DFT results

hybrid DFT (HSE06) predicts that Na2LaBiTeS3 in Pm (+1% uniaxial strain along [001]) has a calculated energy gap of 2.5 eV.
optPBE-vdW gives NbWRu₆Si₄ in I4/mmm (at 6 gigapascals) a calculated energy gap of 0.0 eV.
HSE12s gives Co₃AsTe₄ in I4̄2m a net magnetization of 1.0 μB per atom.
PET-OMat-S (machine-learned potential) predicts that Ca₂PI in P3̄m1 has a K0 of 31 GPa.
PET-OMat-S+D3(BJ) (machine-learned potential) gives SrMg₅Sb₄ in P3̄m1 a ΔEf of -0.5 eV per atom.
DFT (r2SCAN) predicts that Fe₇Co in Im3̄m has a lowest zone-center optical phonon frequency (negative if imaginary) of 164.7 cm-1.
DFT (PBEsol) predicts that TiIrAgCu in F4̄3m has a calculated energy gap of 0.0 eV.
PBEsol+DMFT gives ReVS₃Te in P3m1 a largest paramagnetic-state d-shell local moment at long times of 0.753 μ_B, a max. instantaneous d moment of 1.979 μ_B and a m*/m_band of 1.532.